Computed values

When a surface Mo atom (bonded to H and 10 Mo, and to C and Ga of the adsorbate; 0.2 Å above the adsorbate-free surface's top heavy atom) beside reacted GaEt3 (split into C4H10Ga (on Mo) and C2H5 (on Mo)) on clean Mo(110) surface (at a coverage of 0.89/nm²) is calculated with r²SCAN ΔSCF on r²SCAN+rVV10 geometries (remark: its lab check passed, but had no case like this; other products may be lower), the BE(Mo 3d5/2) relative to the Fermi edge with single-line experimental calibration is 228.00 eV, the Mo 3d5/2 binding energy shift relative to the substrate peak is 0.10 eV, the initial-state part of BE(Mo 3d5/2) − BE(substrate Mo 3d5/2) is 0.22 eV and the final-state (screening) contribution to the Mo 3d5/2 binding energy shift from the substrate line is -0.12 eV.